In2O3 with an amorphous structure, O atom (bonded to 4 In; 2.75 Å from the defect) at interstitial H (charge -1; as H on metal; nearest metals In at 1.8 Å, In at 1.9 Å, In at 2.8 Å, In at 2.9 Å and In at 3.5 Å)
functional: DFT-r2SCAN
remark: such values missed their lab check; a learned potential made the glass; usually not the lowest form at this charge
quadrupole coupling C_Q of ¹⁷O: -1.33 MHz
field-gradient asymmetry η: 0.20

reaction Ta((CH3)3CN)(N(CH3)2)3* → Ta((CH3)3CN)(N(CH3)2)2* + N(CH3)2* on Si-terminated TaSi2(10-12)
functional: r2SCAN+rVV10//rev-vdW-DF2
remark: the same calculation in rev-vdW-DF2 missed its lab check
activation barrier from the adsorbed reactant: 0.56 eV
energy of the transition state relative to the gas-phase reactant: -2.02 eV